{"compound": "amorphous Ir45Ta55 with one Ir atom replaced by Li", "system": "mean over sites", "method": "r²SCAN", "remark": "not checked against measurements; a learned potential made the glass; only 2 sites gave a value; sites were chosen for an easy hop of the host's atom", "binding energy to a neighbouring Ir vacancy (positive if they attract) [eV]": -0.25}